Computed values

DFT-HSE06 gives Bi3O2(AsO4)2 in P-1, triclinic a max abs(m) in O atomic spheres of 0.33 μB.
DFT-HSE06 predicts that CsPtH2F8 in P-1, triclinic has a max abs(m) in Pt atomic spheres of 0.44 μB.
DFT-HSE06 gives TlCeMo2O8 in P-3m1 a max abs(m) in Ce atomic spheres of 0.94 μB.
DFT-HSE06 predicts that SnTaV2O8 in Cmmm, orthorhombic has a max abs(m) in V atomic spheres of 1.48 μB.
DFT-HSE06 gives Ra2La2Cu2Ti2O11 in P4/mmm a max abs(m) in Cu atomic spheres of 0.67 μB.
DFT-HSE06 predicts that Li4OsO5 in I4/m, tetragonal has a max abs(m) in Os atomic spheres of 0.84 μB.
DFT-HSE06 predicts that MnZrV2O6 in P1 has a max abs(m) in Mn atomic spheres of 4.16 μB and a max abs(m) in V atomic spheres of 1.54 μB.
Experimentally, FeO(OH) (α (goethite), Pnma) has an ordered moment of 4 μB (for Fe). DFT-HSE06 gives ε-FeO(OH) in Pmn21 a max abs(m) in Fe atomic spheres of 3.96 μB.
DFT-HSE06 predicts that LiBiMnBr6 in P-31c, trigonal has a max abs(m) in Mn atomic spheres of 4.56 μB.
DFT-HSE06 gives BaLa2CrO5 in Immm, orthorhombic a max abs(m) in Cr atomic spheres of 2.95 μB.
DFT-HSE06 predicts that AgTa2Se2S4 in C2/m, monoclinic has a max abs(m) in Ag atomic spheres of 0.17 μB, a max abs(m) in Se atomic spheres of 0.16 μB and a max abs(m) in S atomic spheres of 0.11 μB.
DFT-HSE06 predicts that CaAg3Ni4O12 in Im-3, cubic has a max abs(m) in Ni atomic spheres of 1.05 μB and a max abs(m) in O atomic spheres of 0.11 μB.
DFT-HSE06 gives KUO2(CO3) in P6_3/mmc, hexagonal a max abs(m) in U atomic spheres of 0.73 μB.
DFT-HSE06 gives Pb2TiVO6 in I4mm a max abs(m) in V atomic spheres of 0.71 μB.
DFT-HSE06 predicts that Sr2CoF6 in P2_1/c, monoclinic has a max abs(m) in Co atomic spheres of 2.62 μB.
DFT-HSE06 predicts that C32H26CuN8O10 in P-1, triclinic has a max abs(m) in Cu atomic spheres of 0.74 μB.
DFT-HSE06 predicts that BaLaMn2O6 in P4/mmm, tetragonal has a max abs(m) in Mn atomic spheres of 3.16 μB.
DFT-HSE06 gives FeSO4·4H2O in P21/c a max abs(m) in Fe atomic spheres of 3.51 μB.
DFT-HSE06 gives RbCuScS3 in Cmcm a max abs(m) in Cu atomic spheres of 0.46 μB and a max abs(m) in S atomic spheres of 0.14 μB.
DFT-HSE06 gives AcPaMo2O8 in I-4 a max abs(m) in Mo atomic spheres of 1.03 μB and a max abs(m) in Pa atomic spheres of 0.14 μB.
DFT-HSE06 predicts that Li3MnAsO6 in C2, monoclinic has a max abs(m) in Mn atomic spheres of 2.63 μB.
DFT-HSE06 gives CrV(P2O7)2 in P1 a max abs(m) in Cr atomic spheres of 2.44 μB.
DFT-HSE06 predicts that La2NiRhO6 in C2/m, monoclinic has a max abs(m) in Ni atomic spheres of 1.70 μB, a max abs(m) in Rh atomic spheres of 0.64 μB and a max abs(m) in O atomic spheres of 0.10 μB.
DFT-HSE06 predicts that Li2CrCl4 in C2/c, monoclinic has a max abs(m) in Cr atomic spheres of 3.47 μB.